First-principles data

[RPBE//rev-vdW-DF2] Mo(N(CH3)2)4 adsorbed on Mo(321) precovered with 16.2 B per nm², 1.67 nm² cell (remark: the same calculation in rev-vdW-DF2 missed its lab check on clean surfaces; includes a transfer of charge that depends on the cell, and is probably overstated): energy of adsorption (negative = exothermic) = 0.09 eV
[optB88-vdW//rev-vdW-DF2] H2O on MeCp-covered Ru(0001) (MeCp coverage 1.9 nm⁻²), 1.59 nm² cell (remark: the same calculation in rev-vdW-DF2 missed its lab check on clean surfaces): energy of adsorption (negative = exothermic) = -0.54 eV